- PtNa₂S₂ (Immm), (010) slab, 13.2 Å thick film: r²SCAN+D3(BJ)-ATM electron affinity (EA) 4.21 eV
- scheelite-type potassium pertechnetate (I4₁/a), (001) slab, 12.6 Å thick film: DFT-HSE06 electron affinity (EA) 3.96 eV
- Al₄InAs₂Sb₃ (Cm), (010) slab, 8.5 Å thick film: HSE12 electron affinity (EA) 3.82 eV
- Mn₂MgO₈ (P3̄m1), 2D form, thickness 1 layer: mTASK electron affinity (EA) 6.36 eV
- LaNiBi (F-43m), (110) surface, 4.7 Å film: HSEsol electron affinity (EA) 2.43 eV
- Zn₂Hg₂MgSe₅ (I4̄m2), (100) slab, 6.2 Å thick film: DFT-PBEsol electron affinity (EA) 4.22 eV
- Al₂Th₂C₃ (Pnnm), (010) slab, 5.8 Å thick film: DFT-PBEsol electron affinity (EA) 3.15 eV
- YLiPo₂ (R3̄m), (112̄0) slab, 13.1 Å thick film: r²SCAN+SOC electron affinity (EA) 3.47 eV